First-principles data

We ran PET-MAD-S 1.6+D3(BJ) (machine-learned potential) on ZrHf2S4Se2 [P3m1] (+1% biaxial strain in the (0001) plane) and found that its strain energy is 2.219 meV per atom and its mean in-plane stress σ_∥ (positive = tensile) is 1.481 GPa.
We ran r²SCAN on TiPS3 [R-3] (remark: doubtful: it includes the strain energy of another functional's geometry) and found that its formation energy is -0.8 eV atom⁻¹.
We ran optB88-vdW on La2O6SiZn [P4/mmm, #123] and found that its hole effective mass m_h* harmonically averaged over directions is 0.700 m₀.
When ZrW3Si4 [Cmc21] is calculated with MACE-MPA-0 (machine-learned potential) (remark: without LO-TO splitting), the top zone-centre optical mode is 422 cm-1.